Task: estimate the r2SCAN+rVV10 result for the band of the Hf-O stretch of O bonded to Ga and Hf (mixed with the Ga-O stretch of O bonded to Ga and Hf; one mode per cell) at the reacting site after the step Ga-O-H* + HfCl4 → Ga-O-HfCl3* + HCl (earlier: GaMe3 binds at O-H and loses Me as CH4, then H2O replaces the grafted group's Me with OH, releasing CH4 (twice)) on α-cristobalite SiO₂(101) surface with 4.9 single silanol groups per nm² (simulation cell of 1.6 nm²) (remark: not checked against measurements; the product may have lower forms).
Answer: infrared intensity (per cell, field normal to the surface) 76 km/mol